crystal  case  method  remark  absolute value of the imaginary vibrational frequency at the transition state, along [001] [THz]
Pd surface vacancy on Fe2P-structured Pd2Si(10-10) with mixed Pd–Si termination  unreconstructed surface, lowest-energy termination  r2SCAN  not checked against measurements; the crystal distorts easily, so it may depend on the cell  1.9